C10H8I2N2Pd (space group C2/c) | TASK | calculated smallest direct gap 1.991 eV
orthorhombic CClN (space group No. 59), at 3 gigapascals | DD-r2SCANH | calculated smallest direct gap 9.231 eV
trigonal Hg$_2$ZnSeTe$_2$ (space group No. 156) | r2SCANh | calculated smallest direct gap 0.161 eV
monoclinic Ca$_2$NiN$_2$ (space group No. 12), uniaxial strain ε = -0.5% along [010] | HISS (remark: doubtful) | calculated smallest direct gap 0.880 eV
trigonal GaAl$_2$Bi$_3$ (space group No. 156), constrained to the GaAl$_2$Sb$_3$ lattice | DFT-HSE06 | calculated smallest direct gap 0.232 eV
tetragonal K$_3$SeO$_4$F (space group No. 140) | WC | calculated smallest direct gap 4.246 eV
tetragonal Mg$_2$Hg$_3$S$_4$Se (space group No. 119) | DFT-HSE06 | calculated smallest direct gap 1.465 eV
trigonal La$_3$YLu$_2$O$_9$ (space group No. 156), uniaxial strain ε = +1% along [0001] | PBE0 | calculated smallest direct gap 6.300 eV
monoclinic Al$_4$SeS$_3$ (space group No. 8) | HSE06+D3(BJ) | calculated smallest direct gap 2.026 eV
orthorhombic Al$_5$Ga$_3$N$_8$ (space group No. 21) | mBJ | calculated smallest direct gap 3.660 eV
AlSCl (space group R3m), +1.6% uniaxial strain along [11-20] | HSE06+D3 | calculated smallest direct gap 5.098 eV | median energy of the optical transitions 9.363 eV | energy relative to the unstrained cell 1.478 meV/atom | uniaxial stress, positive in tension 1.245 GPa
rhombohedral Zn$_3$S$_2$Se (space group No. 160) | HSE12s | calculated smallest direct gap 2.894 eV | hole mass (harmonic mean over directions) 0.408 m_e
rhombohedral Sc$_2$SeTe$_2$ (space group No. 166), +2.4% biaxial strain in (0001), no Poisson relaxation | sX-LDA | calculated smallest direct gap 1.592 eV
tetragonal CaBi$_2$S$_4$ (space group No. 97) | GW (G0W0 from HSE06) | calculated smallest direct gap 1.580 eV
monoclinic CCl$_3$F$_3$Si (space group No. 12), uniaxial strain ε = +1.6% along [100] | r2SCAN0 | calculated smallest direct gap 9.078 eV
C14H18Ag2Cl4N2 (space group C2/m) | HISS | calculated smallest direct gap 1.919 eV | hole mass (harmonic mean over directions) 3.001 m_e